DFT results

When a free-standing HfO$_2$ slab (parent phase: polar orthorhombic Pca21, orientation: (001), cation layers: 6) (polar c axis, 1 HF adsorbed on each surface per 26 Å² cell, surfaces labeled by the as-cut polarization) is calculated with r²SCAN+rVV10 (remark: not checked against measurements; the film left that phase as it relaxed, and what it became depends on the search), the excess normal force per unit width per face along the 5.01 Å cell edge (positive in tension) is -3.28 N/m, the excess stress per surface transverse to the 5.01 Å cell edge (positive values tensile) is 4.55 N/m and the absolute excess shear stress per surface along the 5.01 Å lattice vector is 1.65 N/m.